Calculated properties

Formula	Case	Theory	Remark	Core-level Rh 3d5/2 binding energy (from the Fermi level, calibrated to one measured line) [eV]	Core-level Rh 3d5/2 binding-energy shift (relative to the substrate's own line) [eV]
clean (111) surface of rhodium	surface Rh atom (bonded to 9 Rh, and to N of the adsorbate; 0.2 Å above the adsorbate-free surface's top heavy atom) beside reacted N2O (split into N2 (on Rh) and O (on Rh)), surface concentration Γ = 1.01 nm⁻²	RPBE ΔSCF on r²SCAN+rVV10 geometries	other products may be lower	307.31	0.09